Calculated properties

| Formula | Symmetry | Case | Theory | Remark | Result | observed |
|---|---|---|---|---|---|---|
| ordered Cd0.75Zn0.25S | R-3m, rhombohedral | P = 8 GPa | PBEsol | - | photon energy at which the absorption coefficient reaches 10 μm⁻¹ 2.803 eV; optical reflectance for 589 nm light 31.27 %; RI at 589 nm 3.537; imaginary refractive index (589 nm) 0.044; RI at 193 nm 1.498; imaginary refractive index (193 nm) 2.258 | - |
| ScCsSe2O8 | P-3m1, trigonal | - | HSE06 | - | photon energy at which the absorption coefficient reaches 10 μm⁻¹ 6.536 eV; optical reflectance for 589 nm light 5.808 %; RI at 589 nm 1.635; imaginary refractive index (589 nm) 0.000; RI at 193 nm 2.073; imaginary refractive index (193 nm) 0.086 | - |
| SnPtS3Se | Pm | - | evGW0@r2SCAN | - | photon energy at which the absorption coefficient reaches 10 μm⁻¹ 2.416 eV; optical reflectance for 589 nm light 32.43 %; RI at 589 nm 3.646; imaginary refractive index (589 nm) 0.007; RI at 193 nm 2.231; imaginary refractive index (193 nm) 1.747 | - |
| CuBSSe | Cc, monoclinic | +1.6% (100) biaxial strain | TASK | - | photon energy at which the absorption coefficient reaches 10 μm⁻¹ 3.238 eV; optical reflectance for 589 nm light 24.08 %; RI at 589 nm 2.927; imaginary refractive index (589 nm) 0.001; RI at 193 nm 2.658; imaginary refractive index (193 nm) 1.133 | - |
| beta-HgS | F-43m | +3.6% uniaxial strain along [110] | mBJ | - | photon energy at which the absorption coefficient reaches 10 μm⁻¹ 2.194 eV; optical reflectance for 589 nm light 21.56 %; RI at 589 nm 2.650; imaginary refractive index (589 nm) 0.439; RI at 193 nm 2.414; imaginary refractive index (193 nm) 0.768 | unstrained HgS (F-43m): refractive index 3.37 (at 589 nm, cation coordination 4, mean if anisotropic) |
| cadmium metagermanate | R3c, rhombohedral | fixed ZnGeO3 cell | PBEsol | - | photon energy at which the absorption coefficient reaches 10 μm⁻¹ 4.162 eV; optical reflectance for 589 nm light 14.30 %; RI at 589 nm 2.216; imaginary refractive index (589 nm) 0.002; RI at 193 nm 2.295; imaginary refractive index (193 nm) 0.802 | - |
| BaSeF6 | C2, monoclinic | - | HSE12s | - | photon energy at which the absorption coefficient reaches 10 μm⁻¹ 5.950 eV; optical reflectance for 589 nm light 7.096 %; RI at 589 nm 1.726; imaginary refractive index (589 nm) 0.000; RI at 193 nm 1.938; imaginary refractive index (193 nm) 1.018 | - |
| GeCl3 | R-3, rhombohedral | - | evGW0@r2SCAN | - | photon energy at which the absorption coefficient reaches 10 μm⁻¹ 7.132 eV; imaginary refractive index (589 nm) 0.000 | - |
| Sr4TaSbN2O6 | Amm2, orthorhombic | - | DD-PBE0 | - | photon energy at which the absorption coefficient reaches 10 μm⁻¹ 5.331 eV; optical reflectance for 589 nm light 11.61 %; RI at 589 nm 2.034; imaginary refractive index (589 nm) 0.000; RI at 193 nm 2.605; imaginary refractive index (193 nm) 0.804 | - |
| magnesium telluride | F-43m, cubic | uniaxial strain ε = -3% along [111] | TASK | - | photon energy at which the absorption coefficient reaches 10 μm⁻¹ 5.455 eV; optical reflectance for 589 nm light 12.12 %; RI at 589 nm 2.068; imaginary refractive index (589 nm) 0.000; RI at 193 nm 3.336; imaginary refractive index (193 nm) 2.104 | - |
| Ag3LaAs2 | P-3m1, trigonal | - | r²SCAN | - | photon energy at which the absorption coefficient reaches 10 μm⁻¹ 1.106 eV; optical reflectance for 589 nm light 50.24 %; RI at 589 nm 3.952; imaginary refractive index (589 nm) 2.692; RI at 193 nm 1.526; imaginary refractive index (193 nm) 1.911 | - |
| Zn2Cd2S2SeTe | C2, monoclinic | - | PBE0 | - | photon energy at which the absorption coefficient reaches 10 μm⁻¹ 3.928 eV; optical reflectance for 589 nm light 17.94 %; RI at 589 nm 2.470; imaginary refractive index (589 nm) 0.000; RI at 193 nm 2.969; imaginary refractive index (193 nm) 1.625 | - |
| BaTi2SnO6 | P4/mmm, tetragonal | - | HSE06 | - | photon energy at which the absorption coefficient reaches 10 μm⁻¹ 3.674 eV; optical reflectance for 589 nm light 20.22 %; RI at 589 nm 2.634; imaginary refractive index (589 nm) 0.000; RI at 193 nm 2.291; imaginary refractive index (193 nm) 1.803 | - |
| Bi4Ge3O12 | I4/mmm | - | HSE06+D3(BJ) | - | photon energy at which the absorption coefficient reaches 10 μm⁻¹ 4.787 eV; optical reflectance for 589 nm light 16.58 %; RI at 589 nm 2.374; imaginary refractive index (589 nm) 0.000; RI at 193 nm 2.937; imaginary refractive index (193 nm) 1.686 | Bi4Ge3O12 (I-43d): refractive index 2.15 (mean index) |
| Bi2LaInO6 | R3, rhombohedral | - | DD-RSH-CAM | - | photon energy at which the absorption coefficient reaches 10 μm⁻¹ 4.923 eV; optical reflectance for 589 nm light 14.31 %; RI at 589 nm 2.217; imaginary refractive index (589 nm) 0.000; RI at 193 nm 2.594; imaginary refractive index (193 nm) 1.253 | - |
| Cu2InBSe4 | C2 | - | PBEsol | doubtful: it relaxed to a cell whose proportions differ from the given one's by over 8% | photon energy at which the absorption coefficient reaches 10 μm⁻¹ 1.628 eV; optical reflectance for 589 nm light 38.01 %; RI at 589 nm 3.410; imaginary refractive index (589 nm) 1.599; RI at 193 nm 1.978; imaginary refractive index (193 nm) 2.065 | - |
| CuGaOS | P2_1/c, monoclinic | - | r²SCAN | - | photon energy at which the absorption coefficient reaches 10 μm⁻¹ 2.592 eV; optical reflectance for 589 nm light 19.24 %; RI at 589 nm 2.515; imaginary refractive index (589 nm) 0.317; RI at 193 nm 2.180; imaginary refractive index (193 nm) 1.149 | - |
| chalcopyrite magnesium germanium phosphide | - | +3% biaxial strain in (001), no Poisson relaxation | PBEsol | - | photon energy at which the absorption coefficient reaches 10 μm⁻¹ 1.946 eV; optical reflectance for 589 nm light 41.82 %; RI at 589 nm 4.382; imaginary refractive index (589 nm) 1.078; RI at 193 nm 1.274; imaginary refractive index (193 nm) 2.445 | - |
| Cs2Cu2HfTe4 | C222, orthorhombic | - | PBEsol | - | photon energy at which the absorption coefficient reaches 10 μm⁻¹ 1.898 eV; optical reflectance for 589 nm light 37.94 %; RI at 589 nm 3.816; imaginary refractive index (589 nm) 1.184; RI at 193 nm 1.990; imaginary refractive index (193 nm) 1.872 | - |
| GaAlSe2 | P-6m2 | -3% biaxial strain in the (0001) plane | r2SCAN+rVV10 | - | photon energy at which the absorption coefficient reaches 10 μm⁻¹ 3.087 eV; optical reflectance for 589 nm light 24.03 %; RI at 589 nm 2.923; imaginary refractive index (589 nm) 0.000; RI at 193 nm 2.051; imaginary refractive index (193 nm) 2.209 | - |
| CdI3 | C2, monoclinic | +0.8% (100) biaxial strain | mBEEF | - | photon energy at which the absorption coefficient reaches 10 μm⁻¹ 2.585 eV; optical reflectance for 589 nm light 18.76 %; RI at 589 nm 2.528; imaginary refractive index (589 nm) 0.000; RI at 193 nm 2.108; imaginary refractive index (193 nm) 0.559 | - |
| MgMoN2 | P6_3/mmc, hexagonal | +3% shear, axes [11-20] and [0001] | r²SCAN | - | photon energy at which the absorption coefficient reaches 10 μm⁻¹ 2.234 eV; optical reflectance for 589 nm light 37.45 %; RI at 589 nm 4.134; imaginary refractive index (589 nm) 0.275; RI at 193 nm 2.427; imaginary refractive index (193 nm) 2.073 | - |
| BeHg3S4 | P-43m, cubic | P = 1 GPa | rSCAN | - | photon energy at which the absorption coefficient reaches 10 μm⁻¹ 2.383 eV; optical reflectance for 589 nm light 26.17 %; RI at 589 nm 3.051; imaginary refractive index (589 nm) 0.346; RI at 193 nm 2.303; imaginary refractive index (193 nm) 1.513 | - |
| chalcopyrite copper gallium diselenide | I-42d, tetragonal | - | PBEsol | - | photon energy at which the absorption coefficient reaches 10 μm⁻¹ 1.494 eV; optical reflectance for 589 nm light 33.66 %; RI at 589 nm 3.112; imaginary refractive index (589 nm) 1.363; RI at 193 nm 2.045; imaginary refractive index (193 nm) 2.084 | refractive index 2.8 (chalcopyrite) |
| ordered CdS0.8Se0.2 | I4/m, tetragonal | uniaxial strain ε = +2% along [001] | r²SCAN | - | photon energy at which the absorption coefficient reaches 10 μm⁻¹ 2.734 eV; optical reflectance for 589 nm light 28.42 %; RI at 589 nm 3.282; imaginary refractive index (589 nm) 0.065; RI at 193 nm 1.554; imaginary refractive index (193 nm) 1.850 | - |
| LuAlTa2N4O2 | Fmm2 | - | HSE06 | - | photon energy at which the absorption coefficient reaches 10 μm⁻¹ 2.539 eV; optical reflectance for 589 nm light 26.70 %; RI at 589 nm 3.121; imaginary refractive index (589 nm) 0.218; RI at 193 nm 2.268; imaginary refractive index (193 nm) 1.796 | - |
| BaSr4SnS6 | C2/m, monoclinic | - | PBEsol | - | photon energy at which the absorption coefficient reaches 10 μm⁻¹ 2.921 eV; optical reflectance for 589 nm light 23.28 %; RI at 589 nm 2.865; imaginary refractive index (589 nm) 0.013; RI at 193 nm 1.886; imaginary refractive index (193 nm) 1.518 | - |
| Li2AgF3 | P-3m1 | at 4.5 GPa | HSE06 | - | photon energy at which the absorption coefficient reaches 10 μm⁻¹ 5.718 eV; optical reflectance for 589 nm light 5.084 %; RI at 589 nm 1.582; imaginary refractive index (589 nm) 0.000; RI at 193 nm 1.798; imaginary refractive index (193 nm) 0.431 | - |
| CaSiF6 | R-3 | +2% uniaxial strain along [0001] | PBE0 | - | photon energy at which the absorption coefficient reaches 10 μm⁻¹ 11.41 eV; optical reflectance for 589 nm light 2.145 %; RI at 589 nm 1.343; imaginary refractive index (589 nm) 0.000; RI at 193 nm 1.383; imaginary refractive index (193 nm) 0.000 | - |
| BaAgAsO4 | P-42c, tetragonal | - | HSE06 | - | photon energy at which the absorption coefficient reaches 10 μm⁻¹ 6.030 eV; optical reflectance for 589 nm light 6.336 %; RI at 589 nm 1.673; imaginary refractive index (589 nm) 0.000; RI at 193 nm 1.916; imaginary refractive index (193 nm) 0.249 | - |
| Y6ScInN8 | P2/m, monoclinic | - | GW (G0W0 from HSE06) | - | photon energy at which the absorption coefficient reaches 10 μm⁻¹ 2.229 eV; optical reflectance for 589 nm light 29.25 %; RI at 589 nm 3.330; imaginary refractive index (589 nm) 0.278; RI at 193 nm 2.513; imaginary refractive index (193 nm) 1.229 | - |
| MgHg2Zn3Se6 | Pmm2, orthorhombic | - | evGW0@r2SCAN | - | photon energy at which the absorption coefficient reaches 10 μm⁻¹ 2.871 eV; optical reflectance for 589 nm light 24.05 %; RI at 589 nm 2.885; imaginary refractive index (589 nm) 0.315; RI at 193 nm 2.640; imaginary refractive index (193 nm) 1.784 | - |